## copper gallium aluminum oxide (Cu2GaAlO4) in P-3m1
PBE0 results
computed minimum direct band gap: 4.638 eV

## Ni3Zn3Sn2 in Pmm2, -2% uniaxial strain along [001]
DFT-PBE results
computed band gap: 0.00 eV